Calculated properties

compound & space group & system & functional & remark & highest phonon wavenumber at q = 0 (without LO–TO splitting) [cm⁻¹] \\
\hline
tetragonal BeHg$_{2}$Zn$_{2}$Se$_{5}$ & I$\bar{4}$m2 & uniaxial strain ∥ [100]: -1.2% & DFT-PBEsol & without LO-TO splitting & 474 \\
Ca2Rh3Zn & R-3m & - & DFT-PBEsol & without LO-TO splitting & 266 \\
Sn3SbO4F3 & R3 & - & DFT-r2SCAN & without LO-TO splitting & 760 \\
RbRhTe2 & R-3m & - & DFT-r2SCAN & without LO-TO splitting & 193 \\